Simulation summary

Se substituting for Te in Sc2AsTe (R-3m) (1 in 7) was studied in GGA-PBEsol, where its DOS near E_F (about ±0.4 eV) equals 0.433 states/eV per atom.
Within r2SCAN meta-GGA, a neutral Ti antisite on the Mo site in tetragonal Ti3Mo2Al (P4/mmm, No. 123) (simulation box of 24 atoms) is found to have a DOS near E_F (about ±0.4 eV) of 0.938 states/eV per atom.
Within GGA-PBEsol, trigonal Hf6FeSe2 (P31m, No. 157) is found to have a DOS near E_F (about ±0.4 eV) of 0.668 states/eV per atom.
monoclinic Ta5Fe (C2/m, No. 12) was studied in WC, where its DOS near E_F (about ±0.4 eV) equals 0.882 states/eV per atom, its spin polarisation near the Fermi level equals 0.95 % and its maximum local spin moment equals 0.497 μB.
Within HSE06 hybrid DFT, rhombohedral Ir4Ni (R-3m, No. 166) is found to have a DOS near E_F (about ±0.4 eV) of 0.715 states/eV per atom.
An As atom occupying a Si lattice site in orthorhombic Ti5Ge2Si (Fmmm, No. 69) (1 out of 4) was studied in r²SCAN+SOC, where its DOS near E_F (about ±0.4 eV) equals 0.993 states/eV per atom.
Within r²SCAN-L, delta-Pd2Al3 (P-3m1, No. 164) is found to have a DOS near E_F (about ±0.4 eV) of 0.237 states/eV per atom.
A Lu atom occupying an Y lattice site in monoclinic MgYAg6 (C2/m, No. 12) (1 out of 4) was studied in GAM, where its DOS near E_F (about ±0.4 eV) equals 0.383 states/eV per atom.
Within HSE06 hybrid DFT, orthorhombic Mo2WPt6CuNi2 (Cmmm, No. 65) is found to have a DOS near E_F (about ±0.4 eV) of 0.701 states/eV per atom and an excess enthalpy over a mechanical mixture of Cmmm Mo2WPt6Cu3 and Cmmm Mo2WPt6Ni3 of 3.013 meV/atom.
Within GGA-PBEsol, trigonal SrRh2O6 (P-31m, No. 162) is found to have a DOS near E_F (about ±0.4 eV) of 0.757 states/eV per atom, a spin polarisation near the Fermi level of 1.01 % and a maximum local spin moment of 0.189 μB.
Within vdW-DF-C09, neutral H at an interstitial site in hexagonal YPt3Ni2 (P6/mmm, No. 191) (simulation box of 36 atoms) is found to have a DOS near E_F (about ±0.4 eV) of 0.871 states/eV per atom.
A neutral Al antisite on the Ca site (4-fold site) in tetragonal Ca4ZnAl (P4/mmm, No. 123) (simulation box of 24 atoms) was studied in r2SCAN meta-GGA, where its DOS near E_F (about ±0.4 eV) equals 0.647 states/eV per atom.